{"formula": "Cu2GeS3", "sg": "P31m", "xc": "r2SCAN meta-GGA", "reflectivity (450 nm) [%]": 29, "reflectivity (550 nm) [%]": 33, "reflectivity (633 nm) [%]": 32, "reflectivity (650 nm) [%]": 32}
{"formula": "orthorhombic PtGe", "xc": "r2SCAN meta-GGA", "ε2 at 3 eV excluding the intraband (Drude) term": 16, "ε2 at 5 eV excluding the intraband (Drude) term": 11}